Calculated properties

IrV₃Te₈ in C2/m / r2SCAN+rVV10 / closest V–Te contact distance: 2.61 Å / closest Ir–Te contact distance: 2.66 Å
Cs₃CeNp₃S₈ in R3̄m / r2SCAN+rVV10 / Ce local moment: 0.80 Bohr magnetons / Np local moment: 3.48 Bohr magnetons
CaCr4(PO4)4 in P1 / r2SCAN+U shifted to the HSE06 gap / theoretical absorption onset relative to the band gap: 0.58 eV / energy at which direct absorption first reaches 10 per micrometre: 2.85 eV / 589 nm absorption coefficient due to k-conserving transitions: 0.00 per μm / theoretical maximum power conversion efficiency of a 0.5 μm thick solar cell from direct absorption: 6.8 %
MgPd₅Bi in P4/mmm / DFT (r2SCAN) / elastic stiffness C11: 162 GPa / elastic stiffness C12: 102 GPa / elastic stiffness C13: 117 GPa / elastic stiffness C33: 166 GPa / elastic stiffness C44: 63.4 GPa / elastic stiffness C66: 63.9 GPa
BaAcMnS4 in Cmcm / DFT (r2SCAN) / unscreened plasma frequency: 1.58 eV / root-mean-square Fermi velocity: 4.29 ×10⁵ m/s / interconnect figure of merit ρλ: 91.1 ×10⁻¹⁶ Ω m² / plasma frequency along the direction where it is lowest: 0.88 eV / plasma frequency along the direction where it is highest: 1.85 eV / ρλ along the most favorable axis: 67.2 ×10⁻¹⁶ Ω m²
V₂AuAl in I4/mmm / DFT (r2SCAN) / average QTAIM charge of V: 0.69 e / average QTAIM charge of Au: -2.35 e / average QTAIM charge of Al: 0.96 e
Hf2Ni2Bi in P4/mbm / DFT (r2SCAN) / DOS at EF with SOC: 0.34 per eV per atom
K₃PoS₂ in P6̄2m / r2SCAN+rVV10 / volume: 35.5 Å^3/atom